First-principles data

At the r2SCAN+rVV10 level, one He atom in hydrogenated a-SiCN containing 39 atom % H (Si36N22C28H54 supercell) (at one cell's lowest site, centred 3.08 Å from the nearest atom of the undisturbed glass, closest contact He to H 3.09 Å, at rest) (remark: the glass is a bond-switching model) shows a Bader charge of He of -0.01 e, a largest displacement of an atom of the glass of 0.01 Å and a strain energy of the glass of 0.00 eV.